Calculated properties

## barium silver antimonide Ba$_2$AgSb (R3m, #160)
DFT-LDA results
hole effective mass m$_h$* harmonically averaged over directions: 0.671 mₑ
polycrystalline shear modulus in the Voigt-Reuss-Hill approximation: 10.17 GPa
VRH-averaged elastic modulus E: 26.93 GPa
C$_{11}$: 39.18 GPa
C$_{12}$: 22.61 GPa

## HgGaAlS$_3$Se (P1, #1)
PBEsol+D3(BJ) results
formation energy: -0.88 eV per atom